First-principles data

Within r²SCAN + spin-orbit coupling, p-type carriers in SrMg$_2$As$_2$ (space group P-3m1) is found to have a maximum power factor divided by relaxation time at 600 K with a Seebeck coefficient magnitude of at least 100 μV/K of 22 ×10¹⁰ W/(m K² s).
Electron carriers in LuCuO$_2$ (space group R-3m) was studied in HSE06 + spin-orbit coupling, where its maximum power factor divided by relaxation time at 300 K with a Seebeck coefficient magnitude of at least 100 μV/K equals 14 ×10¹⁰ W/(m K² s).
Within HSE06 + spin-orbit coupling, holes in BaLaAuTe3 (space group Cmcm) is found to have a maximum power factor divided by relaxation time at 300 K with a Seebeck coefficient magnitude of at least 100 μV/K of 3.0 ×10¹⁰ W/(m K² s).
Within HSE06 + spin-orbit coupling, electron carriers in Ge$_3$Si$_{13}$ (space group P1) is found to have a largest ratio of power factor to scattering time at 300 K of 15 ×10¹⁰ W/(m K² s), a largest ratio of power factor to scattering time at 600 K of 40 ×10¹⁰ W/(m K² s) and a largest ratio of power factor to scattering time at 900 K of 69 ×10¹⁰ W/(m K² s).
Within r²SCAN + spin-orbit coupling, electron carriers in C5A3 (Ca$_5$Al$_6$O$_{14}$) is found to have a largest ratio of power factor to scattering time at 300 K of 2.8 ×10¹⁰ W/(m K² s), a largest ratio of power factor to scattering time at 600 K of 7.7 ×10¹⁰ W/(m K² s) and a largest ratio of power factor to scattering time at 900 K of 14 ×10¹⁰ W/(m K² s).
Electron carriers in AgCuInGaTe$_4$ (space group I-4) was studied in r²SCAN + spin-orbit coupling (remark: The undoped crystal's own electrons and holes change the coefficient by 10 μV/K or more up to 10¹⁸ per cm³ at 900 K, and the second set's often at heavier doping and lower temperature too. Those values hang on the gap, and on giving electrons and holes the same relaxation time. r2SCAN usually makes a gap too narrow. HSE06 gives these bands a gap of 0.90 eV), where its largest ratio of power factor to scattering time at 300 K equals 3.1 ×10¹⁰ W/(m K² s), its largest ratio of power factor to scattering time at 600 K equals 12 ×10¹⁰ W/(m K² s) and its largest ratio of power factor to scattering time at 900 K equals 27 ×10¹⁰ W/(m K² s).
Electrons in ScF3 (space group R-3c) was studied in HSE06 + spin-orbit coupling, where its largest ratio of power factor to scattering time at 300 K equals 42 ×10¹⁰ W/(m K² s), its largest ratio of power factor to scattering time at 600 K equals 74 ×10¹⁰ W/(m K² s) and its largest ratio of power factor to scattering time at 900 K equals 91 ×10¹⁰ W/(m K² s).
Electron carriers in Nd$_4$O$_4$Se$_3$ (space group Amm2) was studied in HSE06, where its maximum power factor divided by relaxation time at 300 K with a Seebeck coefficient magnitude of at least 100 μV/K equals 14 ×10¹⁰ W/(m K² s).
Within r²SCAN + spin-orbit coupling, electron carriers in Ge$_2$SeS (space group P2$_1$/m) (remark: The undoped crystal's own electrons and holes change the coefficient by 10 μV/K or more up to 10¹⁸ per cm³ at 900 K, and the second set's often at heavier doping and lower temperature too. Those values hang on the gap, and on giving electrons and holes the same relaxation time. r2SCAN usually makes a gap too narrow. HSE06 gives these bands a gap of 1.52 eV) is found to have a largest ratio of power factor to scattering time at 300 K of 30 ×10¹⁰ W/(m K² s), a largest ratio of power factor to scattering time at 600 K of 65 ×10¹⁰ W/(m K² s) and a largest ratio of power factor to scattering time at 900 K of 100 ×10¹⁰ W/(m K² s).
Within r²SCAN + spin-orbit coupling, p-type carriers in Y$_2$Mo$_3$O$_{12}$ (space group Pba2) (remark: The holes are so heavy that they may hop rather than move in bands, which the calculation assumes) is found to have a largest ratio of power factor to scattering time at 300 K of 1.7 ×10¹⁰ W/(m K² s), a largest ratio of power factor to scattering time at 600 K of 2.5 ×10¹⁰ W/(m K² s) and a largest ratio of power factor to scattering time at 900 K of 2.8 ×10¹⁰ W/(m K² s).
Within r²SCAN + spin-orbit coupling, electron carriers in SiSe (space group Cmc2$_1$) (remark: The undoped crystal's own electrons and holes change the coefficient by 10 μV/K or more up to 10¹⁸ per cm³ at 600 K and up to 10¹⁹ at 900 K, and the second set's often at heavier doping and lower temperature too. Those values hang on the gap, and on giving electrons and holes the same relaxation time. r2SCAN usually makes a gap too narrow. HSE06 gives these bands a gap of 1.01 eV) is found to have a largest ratio of power factor to scattering time at 300 K of 6.1 ×10¹⁰ W/(m K² s), a largest ratio of power factor to scattering time at 600 K of 17 ×10¹⁰ W/(m K² s) and a largest ratio of power factor to scattering time at 900 K of 35 ×10¹⁰ W/(m K² s).
Within HSE06 + spin-orbit coupling, electron carriers in In$_2$O(AsO$_4$) (space group P-1) is found to have a largest ratio of power factor to scattering time at 300 K of 6.1 ×10¹⁰ W/(m K² s), a largest ratio of power factor to scattering time at 600 K of 15 ×10¹⁰ W/(m K² s) and a largest ratio of power factor to scattering time at 900 K of 25 ×10¹⁰ W/(m K² s).
Within r²SCAN + spin-orbit coupling, p-type carriers in Li$_3$Ag$_2$Ge$_3$ (space group Pn-3m) (remark: The undoped crystal's own electrons and holes change the coefficient by 10 μV/K or more up to 10²¹ per cm³ at 300 K, up to 10²¹ at 600 K and up to 10²¹ at 900 K, and the second set's often at heavier doping and lower temperature too. Those values, of which some even have their sign reversed, hang on the overlap, and on giving electrons and holes the same relaxation time. r2SCAN can close a real gap. HSE06 gives these bands no gap) is found to have a largest ratio of power factor to scattering time at 300 K of 4.7 ×10¹⁰ W/(m K² s), a largest ratio of power factor to scattering time at 600 K of 2.4 ×10¹⁰ W/(m K² s) and a largest ratio of power factor to scattering time at 900 K of 0.094 ×10¹⁰ W/(m K² s).
Within r²SCAN + spin-orbit coupling, electrons in Ba2ZnZrS5 (space group Cmc21) is found to have a largest ratio of power factor to scattering time at 300 K of 7.1 ×10¹⁰ W/(m K² s), a largest ratio of power factor to scattering time at 600 K of 15 ×10¹⁰ W/(m K² s) and a largest ratio of power factor to scattering time at 900 K of 21 ×10¹⁰ W/(m K² s).
Within HSE06 + spin-orbit coupling, electrons in Ba2HfO4 (space group Pbam) is found to have a largest ratio of power factor to scattering time at 300 K of 3.8 ×10¹⁰ W/(m K² s), a largest ratio of power factor to scattering time at 600 K of 10 ×10¹⁰ W/(m K² s) and a largest ratio of power factor to scattering time at 900 K of 19 ×10¹⁰ W/(m K² s).
Within r²SCAN + spin-orbit coupling, electron carriers in K2NiF4-type Ba$_2$PbO$_4$ is found to have a maximum power factor divided by relaxation time at 600 K with a Seebeck coefficient magnitude of at least 100 μV/K of 7.6 ×10¹⁰ W/(m K² s) and a maximum power factor divided by relaxation time at 900 K with a Seebeck coefficient magnitude of at least 100 μV/K of 16 ×10¹⁰ W/(m K² s).
Within r²SCAN + spin-orbit coupling, p-type carriers in Sr$_6$Mg$_7$H$_{26}$ (space group C2/m) is found to have a largest ratio of power factor to scattering time at 300 K of 9.5 ×10¹⁰ W/(m K² s), a largest ratio of power factor to scattering time at 600 K of 13 ×10¹⁰ W/(m K² s) and a largest ratio of power factor to scattering time at 900 K of 15 ×10¹⁰ W/(m K² s).
Within r²SCAN + spin-orbit coupling, electrons in antiperovskite Sr3SnO (space group Pm-3m) (remark: The undoped crystal's own electrons and holes change the coefficient by 10 μV/K or more up to 10¹⁹ per cm³ at 300 K, up to 10¹⁹ at 600 K and up to 10²⁰ at 900 K, and the second set's often at heavier doping and lower temperature too. Those values, of which some even have their sign reversed, hang on the gap, and on giving electrons and holes the same relaxation time. r2SCAN usually makes a gap too narrow. HSE06 gives these bands no gap) is found to have a maximum power factor divided by relaxation time at 900 K with a Seebeck coefficient magnitude of at least 100 μV/K of 18 ×10¹⁰ W/(m K² s).
Within HSE06 + spin-orbit coupling, electron carriers in C$_8$HCsN$_4$O$_2$ (space group P-1) (remark: The electrons are so heavy that they may hop rather than move in bands, which the calculation assumes) is found to have a largest ratio of power factor to scattering time at 300 K of 2.7 ×10¹⁰ W/(m K² s), a largest ratio of power factor to scattering time at 600 K of 3.0 ×10¹⁰ W/(m K² s) and a largest ratio of power factor to scattering time at 900 K of 2.7 ×10¹⁰ W/(m K² s).
Within r²SCAN + spin-orbit coupling, p-type carriers in HfW$_2$O$_8$ (space group P-3m1) is found to have a largest ratio of power factor to scattering time at 300 K of 23 ×10¹⁰ W/(m K² s), a largest ratio of power factor to scattering time at 600 K of 29 ×10¹⁰ W/(m K² s) and a largest ratio of power factor to scattering time at 900 K of 30 ×10¹⁰ W/(m K² s).
Within r²SCAN + spin-orbit coupling, p-type carriers in Li$_2$CaHfF$_8$ (space group I-4) (remark: The holes are so heavy that they may hop rather than move in bands, which the calculation assumes) is found to have a largest ratio of power factor to scattering time at 300 K of 16 ×10¹⁰ W/(m K² s), a largest ratio of power factor to scattering time at 600 K of 15 ×10¹⁰ W/(m K² s) and a largest ratio of power factor to scattering time at 900 K of 13 ×10¹⁰ W/(m K² s).
P-type carriers in BaAg$_2$SiSe$_4$ (space group I-42m) was studied in r²SCAN + spin-orbit coupling (remark: The undoped crystal's own electrons and holes change the coefficient by 10 μV/K or more up to 10¹⁸ per cm³ at 900 K, and the second set's often at heavier doping and lower temperature too. Those values hang on the gap, and on giving electrons and holes the same relaxation time. r2SCAN usually makes a gap too narrow. HSE06 gives these bands a gap of 1.21 eV), where its largest ratio of power factor to scattering time at 300 K equals 2.8 ×10¹⁰ W/(m K² s), its largest ratio of power factor to scattering time at 600 K equals 10 ×10¹⁰ W/(m K² s) and its largest ratio of power factor to scattering time at 900 K equals 20 ×10¹⁰ W/(m K² s).
Within HSE06 + spin-orbit coupling, electron carriers in CsCl-type LiAg is found to have a largest ratio of power factor to scattering time at 300 K of 1.4 ×10¹⁰ W/(m K² s), a largest ratio of power factor to scattering time at 600 K of 4.0 ×10¹⁰ W/(m K² s) and a largest ratio of power factor to scattering time at 900 K of 8.3 ×10¹⁰ W/(m K² s).
Within HSE06 + spin-orbit coupling, electron carriers in LaYO$_2$Se (space group P2$_1$/m) is found to have a largest ratio of power factor to scattering time at 300 K of 7.8 ×10¹⁰ W/(m K² s), a largest ratio of power factor to scattering time at 600 K of 24 ×10¹⁰ W/(m K² s) and a largest ratio of power factor to scattering time at 900 K of 42 ×10¹⁰ W/(m K² s).